Simulation summary

We ran r²SCAN, harmonic on tetragonal yttrium disilicide and found that its r2SCAN-calculated lowest optical vibrational frequency at Γ (minus sign for imaginary modes) is 112 cm^-1, its r2SCAN maximum zone-center phonon frequency without the nonanalytic correction is 427 cm^-1, its min. cell-doubling phonon freq. (r2SCAN, imaginary as negative) is 49 cm^-1, its r²SCAN minimum phonon frequency (negative if imaginary, otherwise set to 0) is 0 cm^-1, its r²SCAN maximum phonon frequency ω$_{max}$ is 427 cm^-1 and its r2SCAN phonon frequency averaged over all modes is 214 cm^-1.
When NaBiS2 (C2/c) is calculated with r²SCAN, harmonic, the r2SCAN-calculated lowest optical vibrational frequency at Γ (minus sign for imaginary modes) is 53 cm^-1, the r2SCAN maximum zone-center phonon frequency without the nonanalytic correction is 233 cm^-1, the min. cell-doubling phonon freq. (r2SCAN, imaginary as negative) is 39 cm^-1, the r²SCAN minimum phonon frequency (negative if imaginary, otherwise set to 0) is 0 cm^-1, the r²SCAN maximum phonon frequency ω$_{max}$ is 302 cm^-1 and the r2SCAN phonon frequency averaged over all modes is 150 cm^-1.
When Bi6Hf9Te16 (P-1) (element: Bi) is calculated with r²SCAN+rVV10, harmonic, the r2SCAN-calculated lowest optical vibrational frequency at Γ (minus sign for imaginary modes) is 6 cm^-1, the r2SCAN maximum zone-center phonon frequency without the nonanalytic correction is 196 cm^-1, the min. cell-doubling phonon freq. (r2SCAN, imaginary as negative) is 3 cm^-1, the r²SCAN minimum phonon frequency (negative if imaginary, otherwise set to 0) is 0 cm^-1, the r²SCAN maximum phonon frequency ω$_{max}$ is 197 cm^-1 and the r2SCAN phonon frequency averaged over all modes is 104 cm^-1.
We ran r²SCAN, harmonic on orthorhombic Nb$_{11}$RuSi$_{24}$ (C222) (element: Ru) and found that its r2SCAN-calculated lowest optical vibrational frequency at Γ (minus sign for imaginary modes) is 104 cm^-1, its r2SCAN maximum zone-center phonon frequency without the nonanalytic correction is 413 cm^-1, its min. cell-doubling phonon freq. (r2SCAN, imaginary as negative) is 92 cm^-1, its r²SCAN minimum phonon frequency (negative if imaginary, otherwise set to 0) is 0 cm^-1, its r²SCAN maximum phonon frequency ω$_{max}$ is 414 cm^-1 and its r2SCAN phonon frequency averaged over all modes is 271 cm^-1.
We ran r²SCAN, harmonic on monoclinic Nb$_2$Se (C2/m) and found that its r2SCAN-calculated lowest optical vibrational frequency at Γ (minus sign for imaginary modes) is 43 cm^-1, its r2SCAN maximum zone-center phonon frequency without the nonanalytic correction is 257 cm^-1, its min. cell-doubling phonon freq. (r2SCAN, imaginary as negative) is 19 cm^-1, its r²SCAN minimum phonon frequency (negative if imaginary, otherwise set to 0) is 0 cm^-1, its r²SCAN maximum phonon frequency ω$_{max}$ is 258 cm^-1 and its r2SCAN phonon frequency averaged over all modes is 171 cm^-1.
We ran r²SCAN, harmonic on orthorhombic NaAgAl$_2$F$_8$ (Amm2) and found that its r2SCAN-calculated lowest optical vibrational frequency at Γ (minus sign for imaginary modes) is 31 cm^-1, its r2SCAN maximum zone-center phonon frequency without the nonanalytic correction is 674 cm^-1, its min. cell-doubling phonon freq. (r2SCAN, imaginary as negative) is 16 cm^-1, its r²SCAN minimum phonon frequency (negative if imaginary, otherwise set to 0) is 0 cm^-1, its r²SCAN maximum phonon frequency ω$_{max}$ is 735 cm^-1 and its r2SCAN phonon frequency averaged over all modes is 314 cm^-1.
When rhombohedral BaZn$_2$(AsO$_4$)$_2$ (R$\bar{3}$) is calculated with r²SCAN, harmonic, the r2SCAN-calculated lowest optical vibrational frequency at Γ (minus sign for imaginary modes) is 76 cm^-1, the r2SCAN maximum zone-center phonon frequency without the nonanalytic correction is 904 cm^-1, the min. cell-doubling phonon freq. (r2SCAN, imaginary as negative) is 51 cm^-1, the r²SCAN minimum phonon frequency (negative if imaginary, otherwise set to 0) is 0 cm^-1, the r²SCAN maximum phonon frequency ω$_{max}$ is 908 cm^-1 and the r2SCAN phonon frequency averaged over all modes is 359 cm^-1.
We ran r²SCAN+rVV10, harmonic on CsLi2Sb (P-3m1) and found that its r2SCAN-calculated lowest optical vibrational frequency at Γ (minus sign for imaginary modes) is 32 cm^-1, its r2SCAN maximum zone-center phonon frequency without the nonanalytic correction is 336 cm^-1, its min. cell-doubling phonon freq. (r2SCAN, imaginary as negative) is 18 cm^-1, its r²SCAN minimum phonon frequency (negative if imaginary, otherwise set to 0) is 0 cm^-1, its r²SCAN maximum phonon frequency ω$_{max}$ is 359 cm^-1 and its r2SCAN phonon frequency averaged over all modes is 169 cm^-1.
When cubic ScNiAs (F$\bar{4}$3m) is calculated with r²SCAN, harmonic, the r2SCAN-calculated lowest optical vibrational frequency at Γ (minus sign for imaginary modes) is 210 cm^-1, the r2SCAN maximum zone-center phonon frequency without the nonanalytic correction is 267 cm^-1, the min. cell-doubling phonon freq. (r2SCAN, imaginary as negative) is 126 cm^-1, the r²SCAN minimum phonon frequency (negative if imaginary, otherwise set to 0) is 0 cm^-1, the r²SCAN maximum phonon frequency ω$_{max}$ is 295 cm^-1 and the r2SCAN phonon frequency averaged over all modes is 201 cm^-1.